Computed values

DFT (PBE) run on CdI₂, ultrathin sheet finished: mean 2D Young's modulus = 20.37 N/m